First-principles data

- wurtzite ZnO with Mg on 41.7% of the cation sites, stress-free, one quasi-random Zn28Mg20O48 cell, single domain: DFT-LDA (remark: not checked against measurements) elastic constant C11 212 GPa, elastic constant C12 126 GPa, elastic constant C13 113 GPa, elastic constant C33 197 GPa, elastic constant C44 43 GPa
- wurtzite Al0.75Sc0.25N containing 8.33 at.% lanthanum relative to total cations, (0001) film, -1% epitaxial strain, one Al32Sc12La4N48 SQS supercell, single-domain state: r2SCAN meta-GGA (remark: not checked against measurements) elastic constant C11 279 GPa, elastic constant C12 147 GPa, elastic constant C13 117 GPa, elastic constant C33 247 GPa, elastic constant C44 77 GPa
- polar orthorhombic HfO2 whose cation sites are 6.25% Y and 6.25% Gd, with 3.12% of the O sites vacant to compensate, stress-free, one Hf28Y2Gd2O62 SQS, monodomain, 1 = long axis, 3 = polarization direction with fluorite as the nonpolar reference: DFT (PBEsol) (remark: not checked against measurements) elastic constant C11 333 GPa, elastic constant C22 366 GPa, elastic constant C33 370 GPa, elastic constant C23 130 GPa, elastic constant C13 114 GPa, elastic constant C12 144 GPa
- Pca2₁ Hf0.5Zr0.5O2 with 6.25% Mg on cation sites, compensated by vacancies on 3.12% of O sites, stress-free, one Hf15Zr15Mg2O62 SQS, monodomain, 1 = long axis, 3 = polarization direction with fluorite as the nonpolar reference: DFT-LDA (remark: not checked against measurements) elastic constant C11 362 GPa, elastic constant C22 389 GPa, elastic constant C33 394 GPa, elastic constant C23 138 GPa, elastic constant C13 121 GPa, elastic constant C12 154 GPa